Calculated properties

Crystal	Symmetry	Case	Functional	Remark	Result	observed
CaS2	No. 139	-	GGA-PBE	-	mean atomic volume 27 A^3/atom	-
MgSiO3 ilmenite	-	-	GGA-PBEsol	-	formation enthalpy -2.9 eV/atom	formation enthalpy = -1486.6 kJ/mol (ilmenite, 298 K)
M'-YTaO4	P2/c	+2% biaxial strain in the (010) plane	GGA-PBE	doubtful: the result may have an error that comes from the set-up or the analysis	me* 1.81 mₑ	-
TaVO5	No. 11	at 3 GPa	r²SCAN	-	unit-cell parameter a 3.884 Å; lattice parameter b 3.704 Å; cell length c 12.34 Å; crystallographic density Dx 5.833 g/cc; mean distance to the closest neighbouring atom 1.796 Å; minimum distance from V to its nearest neighbors 1.600 Å	-